Simulation summary

interstitial hydrogen in amorphous indium tungsten zinc oxide (In:W:Zn = 3:1:2), 155-atom sample no. 4, Fermi level at the conduction band minimum, against ½H2 by r²SCAN (remark: a learned potential made the glass; not checked against measurements; includes a lasting rearrangement of the glass) -> formation energy of a hydroxyl with two nearby trapped electrons at the most stable site in charge state -1 -0.18 eV
hydrogen interstitial defect in a-In-Ge-O, In/Ge = 5/1, 155-atom sample no. 5, Fermi level at the conduction band minimum, against ½H2 by DD-PBE0 (remark: a learned potential made the glass; not checked against measurements; includes a lasting rearrangement of the glass) -> formation energy of a hydroxyl with two nearby trapped electrons at the most stable site in charge state -1 -0.31 eV
interstitial hydrogen in amorphous indium gallium magnesium oxide (In:Ga:Mg = 1:1:1), 154-atom sample no. 4, Fermi level at the conduction band minimum, against ½H2 by r²SCAN (remark: a learned potential made the glass; not checked against measurements) -> formation energy of the most favorable site in the +1 charge state -0.95 eV, formation energy of the charge -1 defect at its most stable site, with only hydrides counted in the -1 state 0.54 eV, formation energy of a hydroxyl with two nearby trapped electrons at the most stable site in charge state -1 -0.10 eV
hydrogen interstitial defect in a-In-Si-O, In/Si = 5/1, 155-atom sample no. 5, Fermi level at the conduction band minimum, against ½H2 by r²SCAN (remark: a learned potential made the glass; not checked against measurements) -> formation energy of the most favorable site in the +1 charge state -1.34 eV, formation energy of the charge -1 defect at its most stable site, with only hydrides counted in the -1 state 1.23 eV, formation energy of a hydroxyl with two nearby trapped electrons at the most stable site in charge state -1 0.10 eV
hydrogen interstitial defect in a-Sn-Zn-O, Sn/Zn = 1/2, 154-atom sample no. 3, Fermi level at the conduction band minimum, against ½H2 by HSE06 (remark: a learned potential made the glass; not checked against measurements) -> formation energy of the most favorable site in the +1 charge state -1.00 eV, formation energy of the charge -1 defect at its most stable site, with only hydrides counted in the -1 state 0.58 eV
interstitial hydrogen in amorphous indium tin zinc oxide (In:Sn:Zn = 1:1:1), 150-atom sample no. 1, Fermi level at the conduction band minimum, against ½H2 by HSE06 (remark: a learned potential made the glass; not checked against measurements; includes a lasting rearrangement of the glass) -> formation energy of a hydroxyl with two nearby trapped electrons at the most stable site in charge state -1 0.42 eV
hydrogen interstitial defect in a-Ga-Zn-O, Ga/Zn = 2/1, 168-atom sample no. 2, Fermi level at the conduction band minimum, against ½H2 by DD-PBE0 (remark: a learned potential made the glass; not checked against measurements) -> formation energy of the most favorable site in the +1 charge state 0.00 eV
interstitial hydrogen in amorphous indium gallium zinc oxide (In:Ga:Zn = 1:2:1), 171-atom sample no. 3, Fermi level at the conduction band minimum, against ½H2 by HISS (remark: a learned potential made the glass; not checked against measurements) -> formation energy of a hydroxyl with two nearby trapped electrons at the most stable site in charge state -1 0.17 eV
interstitial H in amorphous In2O3 (in cells of 150 atoms), 150-atom sample no. 3, Fermi level at the conduction band minimum, against ½H2 by HSE06 (remark: a learned potential made the glass; not checked against measurements; the trap may ionise in a larger cell) -> formation energy of a hydroxyl with two nearby trapped electrons at the most stable site in charge state -1 1.37 eV
hydrogen interstitial defect in a-In-Zn-O, In/Zn = 1/2, 156-atom sample no. 5, Fermi level at the conduction band minimum, against ½H2 by HSE06 (relaxed in HSE06) (remark: a learned potential made the glass; not checked against measurements; includes a lasting rearrangement of the glass) -> formation energy of a hydroxyl with two nearby trapped electrons at the most stable site in charge state -1 0.20 eV
O vacancy in a-InGaZnO4, 168-atom sample no. 8, Fermi level at the conduction band minimum, against ½O2 by HISS (remark: a learned potential made the glass; not checked against measurements) -> formation energy of the most favorable site in the +2 charge state 2.83 eV
interstitial H in amorphous In-Sn-Zn oxide (In:Sn:Zn = 4:1:1), 150-atom sample no. 5, Fermi level at the conduction band minimum, against ½H2 by HSE06 (relaxed in HSE06) (remark: a learned potential made the glass; not checked against measurements; includes a lasting rearrangement of the glass) -> formation energy of a hydroxyl with two nearby trapped electrons at the most stable site in charge state -1 0.14 eV